Task: estimate the r2SCAN+rVV10 result for antiparallel BL HfSe2 in the AbC AcB → AbC BaC sliding transition (under a normal load of 2 GPa, stacking sequence read from the bottom, uppercase = anion) (remark: this method missed its lab check).
Answer: width of a shear domain wall (Frenkel-Kontorova model) 3.37 nm

Q: What does rev-vdW-DF2 give for a parallel MoS2 bilayer whose stacking order changes from AbA BcB to AbA CaC as one layer slides over the other (under a normal load of 4 GPa, stacking sequence read from the bottom, uppercase = anion) (remark: the same calculation in r2SCAN+rVV10 missed its lab check; sensitive to the choice of valence shells)?
A: The width of a shear domain wall (Frenkel-Kontorova model) is 2.45 nm.

Task: estimate the optB86b-vdW result for a parallel bilayer of MoSe2 sliding from AbA BcB to AbA CaC stacking (at +1% biaxial strain, sites lettered from the bottom, anions in capitals) (remark: the same calculation in r2SCAN+rVV10 missed its lab check; sensitive to the choice of valence shells).
Answer: width of a shear domain wall (Frenkel-Kontorova model) 3.62 nm

Q: What does DFT (LDA) give for antiparallel BL SnS2 in the AbC AcB → AbC BaC sliding transition (under a normal load of 1 GPa, stacking sequence read from the bottom, uppercase = anion) (remark: the same calculation in r2SCAN+rVV10 missed its lab check)?
A: The width of a shear domain wall (Frenkel-Kontorova model) is 2.61 nm.

Task: estimate the DFT (LDA) result for antiparallel BL ZrSe2 in the AbC AcB → AbC BaC sliding transition (under a normal load of 8 GPa, stacking sequence read from the bottom, uppercase = anion) (remark: the same calculation in r2SCAN+rVV10 missed its lab check).
Answer: width of a shear domain wall (Frenkel-Kontorova model) 2.09 nm

Q: What does r2SCAN+rVV10 give for a bilayer of α-In2Se3 (fourfold side up) on α-In2Se3 (fourfold side down) sliding from AbBcA BaCcB to AbBcA CbAaC stacking (at +2% biaxial strain, sites lettered from the bottom, anions in capitals) (remark: this method missed its lab check)?
A: The width of a shear domain wall (Frenkel-Kontorova model) is 3.26 nm.

Task: estimate the DFT (LDA) result for an antiparallel bilayer of PtSe2 sliding from AbC AcB to AbC BaC stacking (at -2% biaxial strain, sites lettered from the bottom, anions in capitals) (remark: the same calculation in r2SCAN+rVV10 missed its lab check).
Answer: width of a shear domain wall (Frenkel-Kontorova model) 2.44 nm

Q: What does DFT (LDA) give for a parallel InSe homobilayer undergoing a sliding-induced stacking transition from AbbA BccB to AbbA CaaC (with -4% biaxial strain applied, stacking notation starts at the bottom, capitals mark anions) (remark: the same calculation in r2SCAN+rVV10 missed its lab check)?
A: The width of a shear domain wall (Frenkel-Kontorova model) is 3.77 nm.